Computed values

Crystal & Method & Computed E$_{gap}$ [eV] \\
\hline
L11 PdAg & r²SCAN & 0.00 \\